According to r2SCAN, Y₄PdZn₂Al (No. 166) has a computed E_gap of 0.00 eV. According to r2SCAN, Li2PtCl4 (P4/mmm) has a hole eff. mass (ab plane) of 16 m_0 and an effective mass of holes in the c direction of 0.34 m_0. According to r2SCAN+rVV10 shifted to the HSE06 gap, Na₃CuSe₂ (No. 167) has a photon energy hν at the 1 per micron onset of direct absorption of 3.92 eV, a computed absorption onset relative to the band gap of 1.03 eV, a photon energy hν at the 10 per micron onset of direct absorption of 4.23 eV, an optical absorption coefficient for vertical transitions at a wavelength of 589 nm of 0.00 per μm and an ideal solar conversion efficiency of a 0.5 micron thick PV cell without phonon-assisted absorption of 0.2 %. At the r2SCAN level, La₄Sc (No. 166) shows a net spin moment of 0.00 μB per atom.